Calculated properties

1. gas-phase dissociative ionization e⁻ + InH2(OSiMe3) → InH(OSiMe3) + H⁺ + 2 e⁻: PBE0-D3(BJ)//ωB97X-D3(BJ) (remark: not checked against measurements) thermochemical reaction threshold ΔE(0 K) 16.42 eV
2. loss of Cl⁻ from SnFCl2 on gas-phase electron attachment to leave neutral SnFCl: ωB97M-V//ωB97X-D3(BJ) (remark: not checked against measurements) thermochemical reaction threshold ΔE(0 K) -1.87 eV
3. initially unpassivated aluminum (110) surface with hydrogen adsorbed to an areal density of 4.4 atoms/nm², reaction 1/2 H2(g) → H(surface), 0.90 nm² surface cell: r2SCAN+rVV10 (remark: this method missed its lab check; a rebuilt layer, which a real surface needn't reach) mean reaction energy between zero coverage and this coverage 0.00 eV, average reaction energy from 2.2 per nm² to this coverage -0.02 eV
4. amorphous Al2O3 between Ru(0001) electrodes, Al atom (bonded to 5 O at 1.77 to 1.98 Å; 3.7 Å into the amorphous Al2O3 from the electrode's outer plane) in a stack: r2SCAN ΔSCF (remark: atoms' shifts narrowly missed their lab check; one small model of the interface; the stack has a lower, rebuilt form; the oxide's binding energies are probably too high) Al 2p core-level binding energy referenced to EF and calibrated against one experimental peak 74.68 eV